First-principles data

rhombohedral WSe₃O₁₂ (R3̄) by mBJ -> electron band mass 0.70 mₑ
monoclinic Ga₄Se₃S (C2/m), two-dimensional (2D) nanosheet, number of layers: 2 by r2SCAN+D3(BJ) -> electron band mass 0.26 mₑ